Computed values

Co4CuTi3 (R-3m, no. 166); r2SCAN, with a core hole; average Co 2p3/2 binding energy (core-hole method): 778.48 eV; span of 2p3/2 XPS binding energies over all cobalt sites: 0.27 eV
CrFeCo4Al2 (R-3m); r2SCAN, with a core hole; average Co 2p3/2 binding energy (core-hole method): 778.09 eV; span of 2p3/2 XPS binding energies over all cobalt sites: 0.02 eV
VFeCo4Ga2 (I41/amd); r2SCAN, with a core hole; average Co 2p3/2 binding energy (core-hole method): 778.43 eV; span of 2p3/2 XPS binding energies over all cobalt sites: 0.00 eV